Computed values

Within r²SCAN molecular dynamics, the recoil ejection of In from the surface of bare bixbyite In2O3(111) (one trajectory with 15.89 eV imparted along the outward normal to In lying 0.87 Å below the uppermost atom and held to the surface by 5 In-O bonds, 1.78 nm² surface cell at 0 K) is found to have a local magnetic moment in the atomic spheres of the In at 10.04 fs of 0.00 μ_B, a local magnetic moment in the atomic spheres of the In at 21.08 fs of 0.00 μ_B, a local magnetic moment in the atomic spheres of the In at 33.02 fs of 0.00 μ_B, a local magnetic moment in the atomic spheres of the In at 44.04 fs of 0.17 μ_B, a local magnetic moment in the atomic spheres of the In at 58.98 fs of 0.17 μ_B and a local magnetic moment in the atomic spheres of the In at 72.82 fs of 0.00 μ_B.